First-principles data

the reaction CH3CC(O)CHC* → CH3C* + CCHCO* on Ru(0001) | optB88-vdW//rev-vdW-DF2 (remark: not checked against measurements) | ΔE of reaction with adsorbates at infinite separation: -0.77 eV
the reaction PhEt* + O* → cyclo[C(CHCH3)CHCHCHCHCH]* + OH* on Mo(110), PhEt: ethylbenzene | RPBE//rev-vdW-DF2 (remark: not checked against measurements) | ΔE of reaction with adsorbates at infinite separation: 0.80 eV
SiOCH model surface of methylated a-SiO2 (2.8 Si-CH3/nm², 1.4 OH/nm²), reaction Ru(PhEt)(Et-chd) → Ru(PhEt)* + Et-chd (Ru(PhEt)(Et-chd) = (1-ethyl-1,4-cyclohexadiene)(ethylbenzene)ruthenium) at a full inhibitor layer of bis(dimethylamino)dimethylsilane (bound by SiMe2(NMe2)2 + H* → SiC4H12N* + C2H7N; 0.7 per nm²), supercell area of 1.45 nm² | ωB97M-V//r2SCAN+rVV10 (remark: not checked against measurements; a spectator ligand has slipped on or left its metal; one patch of a glass that a learned potential made; the slab may have a lower form) | reaction energy from the separated reactants to the separated products: 3.05 eV